[MACE-MPA-0 (machine-learned potential)] tetragonal BaSrO2 (space group P4/mmm): elastic constant C44 = 41.65 GPa, Poisson's ratio (Hill average) = 0.254, longitudinal speed of sound in a polycrystal = 4.929 km/s, transverse speed of sound in a polycrystal = 2.832 km/s, elastic Debye temperature = 346.0 K
[SevenNet-0 (machine-learned potential)] TiMo5Ge2 (space group P-4m2): elastic constant C44 = 56.27 GPa, Poisson's ratio (Hill average) = 0.348, longitudinal speed of sound in a polycrystal = 5.972 km/s, transverse speed of sound in a polycrystal = 2.883 km/s, elastic Debye temperature = 388.7 K
[MACE-MPA-0 (machine-learned potential)] tetragonal Ba2Mg2As2O (space group I4/mmm): elastic constant C44 = 20.29 GPa, Poisson's ratio (Hill average) = 0.199, longitudinal speed of sound in a polycrystal = 3.767 km/s, transverse speed of sound in a polycrystal = 2.308 km/s, elastic Debye temperature = 263.4 K
[MACE-MPA-0 (machine-learned potential)] trigonal TaNbInC (space group P-3m1): elastic constant C44 = 73.39 GPa, Poisson's ratio (Hill average) = 0.288, longitudinal speed of sound in a polycrystal = 5.196 km/s, transverse speed of sound in a polycrystal = 2.836 km/s, elastic Debye temperature = 372.8 K
[r2SCAN] tetragonal W5Mn3 (space group I4/mmm) (remark: doubtful): elastic constant C44 = 95.09 GPa, Poisson's ratio (Hill average) = 0.335, longitudinal speed of sound in a polycrystal = 4.657 km/s, transverse speed of sound in a polycrystal = 2.319 km/s, elastic Debye temperature = 317.3 K
[SevenNet-0 (machine-learned potential)] Ir2CuAl4 (space group R-3m): elastic constant C44 = 20.73 GPa, Poisson's ratio (Hill average) = 0.429, longitudinal speed of sound in a polycrystal = 4.900 km/s, transverse speed of sound in a polycrystal = 1.726 km/s, elastic Debye temperature = 235.8 K
[CHGNet 0.3.0 (machine-learned potential)] tetragonal CrSeO6 (space group P4/mmm): elastic constant C44 = 33.15 GPa, Poisson's ratio (Hill average) = 0.238, longitudinal speed of sound in a polycrystal = 7.046 km/s, transverse speed of sound in a polycrystal = 4.131 km/s, elastic Debye temperature = 591.5 K
[PET-OMat-S (machine-learned potential)] tetragonal Lu4FeZn3 (space group P4/mmm), on the lattice of Sc4FeZn3: elastic constant C44 = 58.32 GPa, Poisson's ratio (Hill average) = 0.322, longitudinal speed of sound in a polycrystal = 3.952 km/s, transverse speed of sound in a polycrystal = 2.027 km/s, elastic Debye temperature = 258.3 K